CuGePSe (R3m) by r²SCAN => lattice constant a 3.847 Å, lattice constant c 19.05 Å, density 5.023 g/cm³, mean distance to the nearest neighbour 2.279 Å, shortest distance between two atoms 2.198 Å
BaPtN (P42/mmc), Au on the Pt site (Au_Pt), substitution level 1/8 by AM05 => density of states within about 0.4 eV of the Fermi level 0.344 states/eV per atom
NbIrNiZn (I-4m2), Cu on the Ni site (Cu_Ni), substitution level 1/8 by HSE03 (remark: doubtful: the average over energy may be far from the value at the Fermi level itself, and can even change the other way) => density of states within about 0.4 eV of the Fermi level 0.312 states/eV per atom
Ge2Sb4STe7 (Pm) by r²SCAN (remark: doubtful: it includes the strain energy of another functional's geometry) => energy of formation -0.09 eV/atom